Calculated properties

We ran HSE on foordite (SnNb$_2$O$_6$) and found that its calculated smallest direct gap is 2.808 eV.

When the (110) surface of YInBi2 (space group P4/mmm) (11.8 Å film) is calculated with GGA-PBEsol, the surface energy is 0.5 J/m².

We ran sX-LDA on a (100)-oriented surface of Cd$_2$ZnSeTe$_2$ (space group Cmc2$_1$) (6.6 Å thick layer) and found that its calculated band gap is 2.2 eV.

When ZrPdIn2 (space group Cmcm) is calculated with r²SCAN+rVV10, the volume is 20 Å³ per atom.